When Br4CeCl2Cs2 [C2/m, #12] is calculated with r²SCAN+rVV10, the rms atomic displacement of cesium per Cartesian direction at 0 K is 0.054 angstrom, the rms atomic displacement of cerium per Cartesian direction at 0 K is 0.040 angstrom, the rms atomic displacement of bromine per Cartesian direction at 0 K is 0.057 angstrom and the rms atomic displacement of chlorine per Cartesian direction at 0 K is 0.073 angstrom.